RPBE gives atomic Cl adsorbed on bare Cu(111) (coverage 1.14 per nm²) a shortest bond from adsorbate Cl to surface Cu of 2.43 Å.
r²SCAN+rVV10 gives TaCl5 adsorbed on a bare Cu2O(111) slab (not dissociated, surface concentration 0.81E14 cm-2) (remark: distant slab atoms move, so it may depend on the cell's size; the surface is metastable, as it has a lower form) a shortest bond from adsorbate Cl to surface Cu of 2.17 Å, a shortest bond from adsorbate Ta to surface O of 1.92 Å and a largest change in Ta-Cl bond length on adsorption of 0.349 Å.